With LDA, we obtain for cubic Na5Li3O4 (space group P-43m, No. 215) (remark: doubtful: the cell and its end members may not have kept one structure) an alloy formation enthalpy from the Fm-3m parent compounds Li2O and Na2O of 114.9 meV atom⁻¹.